First-principles data

When ScBiTi2O6 (R3) is calculated with DFT-PBEsol, the heat of formation is -2.66 eV per atom.